Relaxed structures from a DFT study of CH2CH2I adsorbed on Rh(111) precovered with 1.9 acac per nm²

They can include metastable forms and reference structures, such as a clean host or a free molecule. Learned potentials proposed many of the starting structures, and made any amorphous part.

A slab (C17H25IO6Rh100), relaxed in rev-vdW-DF2 with the first 50 atoms held:
149
Lattice="13.4753 0 0 -6.7377 11.67 0 0 0 25" pbc="T T F"
Rh 0 1.556 6
Rh 2.695 1.556 6
Rh 5.39 1.556 6
Rh 8.085 1.556 6
Rh 10.78 1.556 6
Rh -1.347 3.89 6
Rh 1.348 3.89 6
Rh 4.043 3.89 6
Rh 6.738 3.89 6
Rh 9.433 3.89 6
Rh -2.695 6.224 6
Rh 0 6.224 6
Rh 2.695 6.224 6
Rh 5.39 6.224 6
Rh 8.085 6.224 6
Rh -4.043 8.558 6
Rh -1.347 8.558 6
Rh 1.348 8.558 6
Rh 4.043 8.558 6
Rh 6.738 8.558 6
Rh -5.39 10.892 6
Rh -2.695 10.892 6
Rh 0 10.892 6
Rh 2.695 10.892 6
Rh 5.39 10.892 6
Rh 1.348 0.778 8.2
Rh 4.043 0.778 8.2
Rh 6.738 0.778 8.2
Rh 9.433 0.778 8.2
Rh 12.128 0.778 8.2
Rh 0 3.112 8.2
Rh 2.695 3.112 8.2
Rh 5.39 3.112 8.2
Rh 8.085 3.112 8.2
Rh 10.78 3.112 8.2
Rh -1.347 5.446 8.2
Rh 1.348 5.446 8.2
Rh 4.043 5.446 8.2
Rh 6.738 5.446 8.2
Rh 9.433 5.446 8.2
Rh -2.695 7.78 8.2
Rh 0 7.78 8.2
Rh 2.695 7.78 8.2
Rh 5.39 7.78 8.2
Rh 8.085 7.78 8.2
Rh -4.043 10.114 8.2
Rh -1.347 10.114 8.2
Rh 1.348 10.114 8.2
Rh 4.043 10.114 8.2
Rh 6.738 10.114 8.2
Rh 8.091 0.006 10.341
Rh 6.729 2.329 10.349
Rh 8.079 4.667 10.347
Rh 10.771 4.668 10.346
Rh 5.389 0 10.354
Rh 10.769 0.003 10.373
Rh -1.352 2.343 10.379
Rh 1.341 2.323 10.378
Rh 4.046 2.337 10.402
Rh 9.423 2.346 10.383
Rh -0.024 4.657 10.383
Rh 2.691 4.668 10.37
Rh 5.367 4.658 10.368
Rh -4.046 7.009 10.35
Rh -1.361 7.001 10.367
Rh 1.363 6.984 10.37
Rh 4.045 7 10.357
Rh 6.744 6.993 10.372
Rh -2.715 9.348 10.405
Rh 0.002 9.344 10.364
Rh 2.719 9.341 10.395
Rh 5.404 9.347 10.363
Rh -6.718 11.662 10.386
Rh -4.029 11.653 10.4
Rh 8.081 9.318 10.453
Rh 2.689 1.57 12.519
Rh 8.09 1.603 12.525
Rh 10.751 1.567 12.512
Rh 1.33 3.895 12.507
Rh 6.732 3.892 12.505
Rh 0.013 6.233 12.513
Rh 8.052 6.21 12.51
Rh 1.353 8.52 12.496
Rh -1.308 8.563 12.501
Rh 4.052 8.614 12.537
Rh 5.398 10.9 12.521
Rh 0.033 1.585 12.577
Rh 5.368 1.567 12.606
Rh -1.363 3.918 12.619
Rh 4.046 3.901 12.603
Rh 9.436 3.874 12.596
Rh 5.403 6.205 12.567
Rh -2.662 6.274 12.58
Rh -4.028 8.537 12.614
Rh 6.71 8.552 12.597
Rh -2.657 10.908 12.61
Rh 0.061 10.851 12.579
Rh 2.674 10.887 12.589
Rh 2.697 6.229 12.707
Rh -5.368 10.896 12.668
O 5.237 8.267 14.277
C 6.814 0.46 14.356
C 9.69 5.592 14.374
H 7.482 1.349 14.511
H 8.597 5.749 14.538
C 5.013 6.911 14.506
C 5.385 0.733 14.644
O -2.032 3.92 14.591
O 3.735 4.23 14.612
C 10.137 4.205 14.638
C 3.549 6.634 14.645
C -3.028 6.829 14.644
O -3.697 7.983 14.583
O 2.135 10.919 14.578
O -2.23 11.399 14.567
C 0.807 10.886 14.657
I 12.245 0.684 14.77
C 3.005 5.316 14.807
C -5.186 10.91 14.784
H -4.573 10.004 14.941
H 2.152 0.125 15.034
H 2.978 7.46 15.094
H 1.142 4.283 15.185
H -1.121 7.573 15.28
H 6.953 6.699 15.419
H 0.677 8.879 15.389
H 9.508 2.325 15.508
H 6.489 9.879 15.506
H 4.047 2.12 15.625
H 5.754 2.62 15.65
H 8.271 3.622 15.583
C 1.742 5.109 15.606
H 5.896 5.247 15.573
H -1.377 5.83 15.62
H 1.125 6.016 15.641
C 5.924 6.345 15.576
C -1.854 6.816 15.588
H -0.843 9.828 15.583
C 0.252 9.869 15.617
C 7.065 10.808 15.59
C 5.078 1.756 15.711
C 9.347 3.403 15.652
H 2.025 4.826 16.636
H 5.586 6.704 16.567
H -2.219 7.088 16.596
H 0.576 10.146 16.637
H -6.341 11.181 16.622
H 5.207 1.273 16.698
H 9.695 3.674 16.666

A slab (C17H25IO6Rh100), relaxed in rev-vdW-DF2 with the first 50 atoms held:
149
Lattice="13.4753 0 0 -6.7377 11.67 0 0 0 25" pbc="T T F"
Rh 0 1.556 6
Rh 2.695 1.556 6
Rh 5.39 1.556 6
Rh 8.085 1.556 6
Rh 10.78 1.556 6
Rh -1.347 3.89 6
Rh 1.348 3.89 6
Rh 4.043 3.89 6
Rh 6.738 3.89 6
Rh 9.433 3.89 6
Rh -2.695 6.224 6
Rh 0 6.224 6
Rh 2.695 6.224 6
Rh 5.39 6.224 6
Rh 8.085 6.224 6
Rh -4.043 8.558 6
Rh -1.347 8.558 6
Rh 1.348 8.558 6
Rh 4.043 8.558 6
Rh 6.738 8.558 6
Rh -5.39 10.892 6
Rh -2.695 10.892 6
Rh 0 10.892 6
Rh 2.695 10.892 6
Rh 5.39 10.892 6
Rh 1.348 0.778 8.2
Rh 4.043 0.778 8.2
Rh 6.738 0.778 8.2
Rh 9.433 0.778 8.2
Rh 12.128 0.778 8.2
Rh 0 3.112 8.2
Rh 2.695 3.112 8.2
Rh 5.39 3.112 8.2
Rh 8.085 3.112 8.2
Rh 10.78 3.112 8.2
Rh -1.347 5.446 8.2
Rh 1.348 5.446 8.2
Rh 4.043 5.446 8.2
Rh 6.738 5.446 8.2
Rh 9.433 5.446 8.2
Rh -2.695 7.78 8.2
Rh 0 7.78 8.2
Rh 2.695 7.78 8.2
Rh 5.39 7.78 8.2
Rh 8.085 7.78 8.2
Rh -4.043 10.114 8.2
Rh -1.347 10.114 8.2
Rh 1.348 10.114 8.2
Rh 4.043 10.114 8.2
Rh 6.738 10.114 8.2
Rh 6.735 7 10.349
Rh -5.383 9.342 10.349
Rh 2.704 0.029 10.416
Rh 5.394 0.006 10.38
Rh 8.084 0.012 10.393
Rh 10.773 0.006 10.357
Rh 1.341 2.335 10.35
Rh 4.053 2.325 10.352
Rh 6.748 2.347 10.399
Rh 12.115 2.341 10.361
Rh 9.429 2.357 10.433
Rh -0.005 4.69 10.365
Rh 2.686 4.665 10.352
Rh 5.37 4.659 10.378
Rh 8.088 4.67 10.352
Rh 10.771 4.668 10.376
Rh -4.018 6.997 10.358
Rh -1.343 6.99 10.406
Rh 1.357 6.993 10.366
Rh 4.046 6.98 10.427
Rh 0.002 9.332 10.353
Rh 2.698 9.337 10.359
Rh 5.389 9.336 10.361
Rh -2.691 9.351 10.363
Rh 6.735 11.666 10.363
Rh 0.002 1.552 12.507
Rh 4.061 3.832 12.511
Rh -1.338 3.871 12.508
Rh 1.303 3.878 12.549
Rh 6.694 3.889 12.525
Rh 8.084 6.274 12.528
Rh 4.06 8.534 12.52
Rh -4.059 8.564 12.502
Rh -1.345 8.55 12.49
Rh 1.362 8.557 12.494
Rh 6.743 8.581 12.51
Rh -5.398 10.896 12.532
Rh 2.701 1.572 12.588
Rh 8.077 1.571 12.572
Rh 10.8 1.579 12.566
Rh -2.708 6.248 12.591
Rh 0.004 6.219 12.607
Rh 5.402 6.217 12.6
Rh -0.01 10.839 12.585
Rh -2.711 10.876 12.6
Rh 2.686 10.855 12.555
Rh 5.419 10.871 12.568
Rh 5.428 1.499 12.652
Rh 9.43 3.933 12.709
Rh 2.69 6.206 12.694
O 3.133 2.992 14.242
O 6.362 5.159 14.261
O 7.573 1.639 14.54
C 2.087 3.873 14.488
C 7.64 5.673 14.478
C 6.365 1.053 14.624
C 8.633 4.571 14.643
C 2.599 5.27 14.637
O -2.852 5.94 14.613
O 0.441 6.362 14.621
O -2.538 10.582 14.674
C -0.233 11.214 14.662
I 4.043 11.621 14.729
C 1.749 6.413 14.812
C 10.032 4.788 14.855
H 8.217 3.641 15.056
H 3.607 5.341 15.07
C -1.346 10.384 15.078
H 0.722 10.933 15.13
H -1.694 3.584 15.221
H 6.934 7.587 15.191
H 1.862 8.539 15.179
H 0.694 2.397 15.251
H -5 10.097 15.358
H 5.407 2.796 15.476
C 1.126 3.368 15.541
C 7.665 6.812 15.475
H 8.667 7.259 15.526
H -0.817 8.346 15.468
H 2.027 0.233 15.649
H 4.442 1.298 15.631
C 5.456 1.712 15.646
C 2.252 7.598 15.601
H 3.349 7.643 15.615
C 10.817 3.819 15.698
H 0.322 4.099 15.696
H 10.263 2.888 15.871
C -5.32 11.019 15.851
C -1.137 9.244 16.033
H 1.677 3.236 16.492
H 7.394 6.423 16.475
H -2.088 9 16.525
H 5.901 1.535 16.645
H 1.88 7.512 16.638
H -2.442 4.305 16.666
C -6.374 11.055 16.668
H -0.358 9.467 16.775
H 6.501 10.163 16.867
H 0.056 0.304 17.173

A slab (C17H25IO6Rh100), relaxed in rev-vdW-DF2 with the first 50 atoms held:
149
Lattice="13.4753 0 0 -6.7377 11.67 0 0 0 25" pbc="T T F"
Rh 0 1.556 6
Rh 2.695 1.556 6
Rh 5.39 1.556 6
Rh 8.085 1.556 6
Rh 10.78 1.556 6
Rh -1.347 3.89 6
Rh 1.348 3.89 6
Rh 4.043 3.89 6
Rh 6.738 3.89 6
Rh 9.433 3.89 6
Rh -2.695 6.224 6
Rh 0 6.224 6
Rh 2.695 6.224 6
Rh 5.39 6.224 6
Rh 8.085 6.224 6
Rh -4.043 8.558 6
Rh -1.347 8.558 6
Rh 1.348 8.558 6
Rh 4.043 8.558 6
Rh 6.738 8.558 6
Rh -5.39 10.892 6
Rh -2.695 10.892 6
Rh 0 10.892 6
Rh 2.695 10.892 6
Rh 5.39 10.892 6
Rh 1.348 0.778 8.2
Rh 4.043 0.778 8.2
Rh 6.738 0.778 8.2
Rh 9.433 0.778 8.2
Rh 12.128 0.778 8.2
Rh 0 3.112 8.2
Rh 2.695 3.112 8.2
Rh 5.39 3.112 8.2
Rh 8.085 3.112 8.2
Rh 10.78 3.112 8.2
Rh -1.347 5.446 8.2
Rh 1.348 5.446 8.2
Rh 4.043 5.446 8.2
Rh 6.738 5.446 8.2
Rh 9.433 5.446 8.2
Rh -2.695 7.78 8.2
Rh 0 7.78 8.2
Rh 2.695 7.78 8.2
Rh 5.39 7.78 8.2
Rh 8.085 7.78 8.2
Rh -4.043 10.114 8.2
Rh -1.347 10.114 8.2
Rh 1.348 10.114 8.2
Rh 4.043 10.114 8.2
Rh 6.738 10.114 8.2
Rh 5.386 4.671 10.349
Rh 4.041 6.998 10.346
Rh 9.426 6.996 10.34
Rh 5.399 9.346 10.344
Rh -1.348 11.664 10.35
Rh 0.008 0.01 10.396
Rh 2.689 0.006 10.359
Rh 8.09 0.003 10.355
Rh -1.346 2.341 10.397
Rh 1.34 2.342 10.402
Rh 4.063 2.331 10.415
Rh 9.421 2.337 10.405
Rh 6.736 2.354 10.374
Rh 0.005 4.642 10.423
Rh 2.689 4.66 10.355
Rh 8.077 4.661 10.374
Rh 10.78 4.659 10.355
Rh -1.353 6.98 10.367
Rh 1.356 7.003 10.396
Rh 6.731 6.992 10.381
Rh -5.372 9.326 10.394
Rh -2.706 9.324 10.366
Rh 0.018 9.32 10.355
Rh 2.694 9.344 10.37
Rh 4.027 11.666 10.383
Rh 2.702 1.52 12.509
Rh 10.766 1.54 12.51
Rh 8.075 1.619 12.547
Rh 0.008 6.228 12.516
Rh 8.061 6.248 12.502
Rh 2.683 6.265 12.521
Rh -1.322 8.584 12.493
Rh 4.073 8.564 12.496
Rh 6.718 8.562 12.519
Rh -2.692 10.892 12.507
Rh -0.018 10.873 12.535
Rh 5.382 10.878 12.514
Rh 5.412 1.538 12.592
Rh -1.359 3.901 12.604
Rh 4.012 3.858 12.581
Rh 6.723 3.932 12.581
Rh 9.462 3.887 12.603
Rh 5.407 6.25 12.609
Rh -2.672 6.287 12.577
Rh -4.016 8.546 12.615
Rh 1.342 8.56 12.602
Rh -5.395 10.885 12.588
Rh -0.023 1.533 12.683
Rh 1.363 3.877 12.65
Rh 2.68 10.896 12.718
O 6.846 1.238 14.26
C 4.062 5.142 14.4
C 9.724 5.63 14.411
C 0.317 11.55 14.484
O 2.061 3.818 14.602
C 3.397 3.844 14.647
O -1.98 3.988 14.569
O 6.399 4.47 14.553
C 5.492 5.452 14.642
H 8.636 5.776 14.59
H 3.366 5.993 14.596
C -2.982 6.868 14.641
O -3.664 8.018 14.589
O 1.631 8.845 14.621
C 10.186 4.25 14.652
C 1.773 11.261 14.653
C -0.396 1.36 14.75
C 2.323 9.95 14.834
H 12.252 0.639 14.886
H -0.769 2.363 15.017
H 9.076 0.41 15.116
H 4.274 9.085 15.135
H -1.074 7.691 15.206
I -5.083 10.754 15.187
H -1.684 11.143 15.21
H 3.734 1.808 15.275
H 5.126 2.888 15.549
H -1.229 5.933 15.519
C -1.761 6.892 15.527
H 6.785 6.996 15.452
C -0.638 10.963 15.501
H 1.571 1.761 15.569
H 9.709 2.36 15.551
C 4.032 2.828 15.566
H 8.344 3.53 15.556
C 3.585 9.779 15.643
H -0.475 9.882 15.602
C 0.746 1.047 15.658
C 9.431 3.417 15.662
C 5.824 6.507 15.674
H 5.042 7.272 15.735
H 4.106 10.732 15.805
H -0.46 11.445 16.481
H 3.666 3.015 16.593
H -2.087 7.123 16.558
H 3.317 9.341 16.62
H 0.451 0.922 16.712
H 9.728 3.744 16.677
H 5.907 6.013 16.66

A slab (C17H25IO6Rh100), relaxed in rev-vdW-DF2 with the first 50 atoms held:
149
Lattice="13.4753 0 0 -6.7377 11.67 0 0 0 25" pbc="T T F"
Rh 0 1.556 6
Rh 2.695 1.556 6
Rh 5.39 1.556 6
Rh 8.085 1.556 6
Rh 10.78 1.556 6
Rh -1.347 3.89 6
Rh 1.348 3.89 6
Rh 4.043 3.89 6
Rh 6.738 3.89 6
Rh 9.433 3.89 6
Rh -2.695 6.224 6
Rh 0 6.224 6
Rh 2.695 6.224 6
Rh 5.39 6.224 6
Rh 8.085 6.224 6
Rh -4.043 8.558 6
Rh -1.347 8.558 6
Rh 1.348 8.558 6
Rh 4.043 8.558 6
Rh 6.738 8.558 6
Rh -5.39 10.892 6
Rh -2.695 10.892 6
Rh 0 10.892 6
Rh 2.695 10.892 6
Rh 5.39 10.892 6
Rh 1.348 0.778 8.2
Rh 4.043 0.778 8.2
Rh 6.738 0.778 8.2
Rh 9.433 0.778 8.2
Rh 12.128 0.778 8.2
Rh 0 3.112 8.2
Rh 2.695 3.112 8.2
Rh 5.39 3.112 8.2
Rh 8.085 3.112 8.2
Rh 10.78 3.112 8.2
Rh -1.347 5.446 8.2
Rh 1.348 5.446 8.2
Rh 4.043 5.446 8.2
Rh 6.738 5.446 8.2
Rh 9.433 5.446 8.2
Rh -2.695 7.78 8.2
Rh 0 7.78 8.2
Rh 2.695 7.78 8.2
Rh 5.39 7.78 8.2
Rh 8.085 7.78 8.2
Rh -4.043 10.114 8.2
Rh -1.347 10.114 8.2
Rh 1.348 10.114 8.2
Rh 4.043 10.114 8.2
Rh 6.738 10.114 8.2
Rh 0.001 0.009 10.349
Rh 4.033 6.998 10.348
Rh 6.733 7.009 10.346
Rh 5.387 9.342 10.346
Rh -4.041 11.661 10.339
Rh 8.092 -0.001 10.356
Rh 10.778 0.025 10.368
Rh -1.349 2.337 10.405
Rh 1.347 2.333 10.354
Rh 4.039 2.328 10.361
Rh 6.764 2.328 10.369
Rh 9.433 2.339 10.37
Rh -2.686 4.681 10.377
Rh 0.021 4.668 10.416
Rh 2.673 4.675 10.4
Rh 5.385 4.676 10.362
Rh 8.085 4.693 10.381
Rh -1.33 6.988 10.39
Rh 9.423 7 10.377
Rh -2.694 9.338 10.374
Rh 0 9.316 10.359
Rh 2.704 9.331 10.378
Rh 8.069 9.341 10.389
Rh -1.335 11.646 10.389
Rh 1.356 7.008 10.464
Rh 5.431 1.566 12.491
Rh 4.059 3.845 12.497
Rh -1.365 3.895 12.526
Rh 6.74 3.874 12.509
Rh 9.42 3.906 12.509
Rh -1.345 8.548 12.525
Rh -4.088 8.592 12.502
Rh 4.037 8.584 12.514
Rh -5.433 10.873 12.53
Rh -0.033 10.86 12.534
Rh 5.382 10.895 12.506
Rh 2.767 1.513 12.575
Rh -0.019 1.565 12.605
Rh 10.776 1.551 12.603
Rh 1.359 3.834 12.608
Rh -2.718 6.194 12.565
Rh 2.719 6.201 12.601
Rh 5.361 6.164 12.57
Rh 8.042 6.223 12.626
Rh 1.341 8.584 12.587
Rh 6.739 8.567 12.593
Rh -2.685 10.914 12.571
Rh 2.722 10.89 12.569
Rh 8.088 1.555 12.705
Rh 0.01 6.202 12.818
O 0.847 10.032 14.274
C 1.715 0.807 14.354
C 5.346 7.437 14.364
H 4.634 8.282 14.533
C 1.908 10.893 14.512
H -5.451 11.445 14.506
C 8.168 0.634 14.648
O 10.35 1.658 14.614
C 0.762 1.907 14.625
O 1.245 3.155 14.559
O 3.382 6.072 14.566
C 4.709 6.136 14.641
O 7.661 6.785 14.599
C 6.76 7.769 14.644
O -2.922 11.353 14.568
C 3.15 0.824 14.672
I -2.832 7.974 14.69
C 9.047 1.754 14.816
C -0.341 5.621 14.912
C 0.432 6.796 14.889
H 7.168 0.721 15.097
H 0.153 4.67 15.108
H -1.406 5.655 15.14
H 1.501 6.724 15.089
H -0.013 7.771 15.094
H 9.018 3.886 15.186
H 5.112 4.124 15.255
H 4.811 1.94 15.421
H 3.056 9.312 15.422
H 12.771 0.67 15.636
C 3.739 1.815 15.639
H -1.107 2.401 15.601
H 3.227 2.783 15.603
C 8.604 2.956 15.613
C 5.339 5.146 15.586
H 8.024 9.262 15.58
H 6.275 9.658 15.593
C 2.851 10.38 15.582
H 3.788 10.951 15.584
C -0.282 1.684 15.692
H 7.51 3.038 15.658
H 6.424 5.281 15.65
C 7.013 8.847 15.678
H 9 2.855 16.64
H 4.882 5.287 16.582
H 2.366 10.489 16.57
H 3.652 1.392 16.656
H 0.199 1.813 16.68
H 6.921 8.396 16.684
